formula	case	functional	remark	change in the ferromagnetic slab's spin moment on coating [μB per molecule]
(111) face of bare nickel	ordered monolayer of the phosphonic acid C12H27O3P (R-PO(OH)2 → RPO3* + H2, R = dodecyl), 4.81 molecules per nm², 1 per cell	BEEF-vdW on rev-vdW-DF2 geometries	not checked against measurements; uncertain by about 0.2 μB	0.7